Computed values

Compound & Symmetry & System & Method & Remark & Work function [eV] \\
\hline
RuAl2 & I4/mmm & (001) surface, 4.2 Å film & AM05 & - & 2.91 \\
(100)-oriented Y$_{3}$GeTe$_{2}$ surface & Immm, #71 & d$_{slab}$ = 8.4 Å & PBEsol & - & 3.49 \\
(100)-oriented Ni$_{2}$Y$_{3}$Si$_{2}$ surface & Immm, #71 & d$_{slab}$ = 4.0 Å & HSE06 & - & 3.48 \\
Ga$_{3}$MgBa & - & (100)-cut slab, approximately 14 Å thick & PBEsol & - & 3.48 \\
(100)-oriented Zn$_{5}$Pd$_{6}$Fe surface & C2/m, #12 & d$_{slab}$ = 6.5 Å & PBEsol & - & 4.80 \\
MgLa3Al & Cmcm & (001) surface, 10.9 Å film & PBEsol & - & 3.27 \\
Ti2Ag3 & P4/nmm & (100) surface, 10.0 Å film & PBEsol & - & 3.94 \\
TiTe5 & Cmcm & sheet, 2 layers & MGGAC & - & 4.56 \\
(010)-oriented AlAu surface & Pnma, #62 & d$_{slab}$ = 7.0 Å & HSE06 & - & 4.24 \\
HfZrCoAs & - & (100) film, about 10 Å thick (on the ordered crystal's own axes), with Bi for the outermost As & optPBE-vdW & - & 4.23 \\
(110)-oriented Cu$_{5}$ScY$_{4}$ surface & P4/mmm, #123 & d$_{slab}$ = 7.2 Å & LDA & - & 3.50 \\
(11-20)-oriented Ga$_{2}$ZnPd$_{2}$Y surface & P-3m1, #164 & d$_{slab}$ = 8.5 Å & PBEsol & - & 4.31 \\
PtNb & - & (100)-cut slab, thickness ~9 Å, V replacing the outermost Nb atoms & PBEsol & - & 4.73 \\
(100)-oriented GaRh$_{2}$CaGe surface & I4mm, #107 & d$_{slab}$ = 6.2 Å & r2SCAN+SOC & - & 4.05 \\
(100)-oriented GaZr$_{3}$O surface & Cmcm, #63 & d$_{slab}$ = 6.9 Å & PBEsol & - & 3.23 \\
YNi4Sn6 & I-42m & (001) surface, 9.3 Å film & r²SCAN & - & 4.61 \\
(100)-oriented ZnPtSr surface & P4/nmm, #129 & d$_{slab}$ = 6.5 Å & rev-vdW-DF2 & - & 3.52 \\
(110)-oriented Ni$_{2}$MnSc$_{3}$ surface & P4/mmm, #123 & d$_{slab}$ = 6.6 Å & r²SCAN & - & 3.56 \\
Fe3Ga2 & - & (10-11) film, about 8 Å thick & r²SCAN & doubtful & 4.53 \\
(010)-oriented IrZr$_{2}$P surface & P2$_{1}$/m, #11 & d$_{slab}$ = 5.7 Å & HSE06 & - & 3.57 \\
(110)-oriented AlY$_{8}$ surface & I4/mmm, #139 & d$_{slab}$ = 14.8 Å & AM05 & - & 2.16 \\
(11-20)-oriented BiInTi$_{4}$N$_{2}$ surface & P-6m2, #187 & d$_{slab}$ = 4.8 Å & PBEsol & - & 3.83 \\
Rh3Cu & I4/mmm & (100) surface, 5.6 Å film & HSE03 & - & 4.84 \\
(100)-oriented VHfGe surface & P4/nmm, #129 & d$_{slab}$ = 7.3 Å & r2SCAN+SOC & - & 4.18 \\